Computed values

DFT (r2SCAN) gives Si_Cu in copper germanium sulphide (Imm2, #44) (Si doping level: 10%) a lattice constant a of 4.028 Å, a lattice constant b of 11.06 Å, a lattice constant c of 5.093 Å, a mean distance from the doped site to its 4 nearest neighbours of 2.167 Å and a change in volume per atom of 3.286 %.

DFT-PBEsol gives CoNiCu (P4/nmm, #129) a lattice constant a of 2.472 Å, a lattice constant c of 10.48 Å, a density of 9.400 g/cm³, a mean distance to the nearest neighbour of 2.444 Å and a shortest distance between two atoms of 2.429 Å.

hybrid DFT (HSE06) predicts that Mg3Ir2PdIn3 (P-62m) (remark: doubtful: it includes the strain energy of another functional's geometry) has an energy of formation of -0.43 eV per atom.

HSE06+D3(BJ) predicts that Br_S (site 4 of 4) in W2VReS8 (Pmm2, #25) (site fraction 1/16) (remark: doubtful: it includes the strain energy of another functional's geometry) has a substitution energy of 1.56 eV.

r2SCAN+SOC predicts that neutral Vac_Zn (14-fold site) in Pd4Zn2GaSn (P4/mmm, #123) (32-atom supercell, referenced to the pure elements) has a defect formation energy of 0.57 eV.

hybrid DFT (HSE06) predicts that TaZn3 (P-6m2, #187) has a theoretical band gap of 0.00 eV.

MACE-MPA-0 (machine-learned potential) predicts that neutral Vac_C in ε-triiron carbide (supercell size: 24 atoms, chemical potential limit: C-rich) has a defect formation energy of 0.38 eV.

DFT (LDA) gives P_N (site 4 of 5) in Al2B5N5As2 (R3m, #160) (P doping level: 5%) a density of states within about 0.4 eV of the Fermi level of 0.082 states/eV per atom.

DFT-PBEsol gives TaSiC2(010) surface (Cm, #8) (8.1 Å thick) a surface energy of 2.14 J/m².

DFT-PBEsol predicts that ordered Cd0.2Zn0.8Se0.8Te0.2(010) surface (Imm2, #44) (6.2 Å thick) has an electron affinity of 3.86 eV.

r2SCAN+D4 predicts that neutral S_Se in MgZn5S5Se (R3m, #160) (supercell of 48 atoms) has a theoretical widest gap near the Fermi level of 2.380 eV and a theoretical gap between filled and empty levels of 2.380 eV.

DFT (r2SCAN) gives Mn_Ni in Sc3Ru2Ni (P4/mmm, #123) (site fraction 1/4) a lattice constant a of 3.221 Å, a lattice constant c of 9.447 Å, a mean distance from the doped site to its 14 nearest neighbours of 2.971 Å and a change in volume per atom of 1.720 %.

r2SCAN+rVV10 gives Fe_Se (site 1 of 2) in β-selenious anhydride (Fe doping level: 12.5%) a net spin moment of the cell of 4 μB and a largest spin moment on one atom of 3.402 μB.

PET-OMAD-S (machine-learned potential) gives As_S in Zr3SSe4Te (P3m1, #156) (site fraction 1/4) (remark: doubtful: it includes the strain energy of another functional's geometry) a substitution energy of 1.92 eV.

PET-OMAD-S (machine-learned potential) predicts that Pt14BiSi20 (Pm, #6) (intermediate pair configuration) (remark: doubtful: the cells may differ in a second way, such as a distortion that only some of them made, so their differences needn't come from the stated change) has an interaction energy of the pair (negative for attraction) of -0.126 eV.

HSEsol gives B2 YAl(110) surface (7.6 Å thick) a theoretical band gap of 0.00 eV.